{"compound": "Na2In2Se3S", "space_group": "Cm", "method": "PBEsol", "average distance between S and its 6 nearest neighbours [angstrom]": 2.799, "average distance between Se and its 6 nearest neighbours [angstrom]": 2.871}